Computed values

r²SCAN predicts that the (111) facet of Li4Ca3Si2N6 (C2/m, #12) has a surface energy per unit area of 1.16 J/m^2.

r2SCAN+rVV10 gives the (105) surface of LiSn2Te3 (Immm) a surface energy per unit area of 0.37 J/m^2.

r2SCAN+rVV10 gives the (001) surface of KTlGa2S4 (C2/c) a surface energy per unit area of 0.29 J/m^2.

r²SCAN gives the (01-12) facet of Al3CrO6 (R3, #146) a surface energy per unit area of 1.84 J/m^2.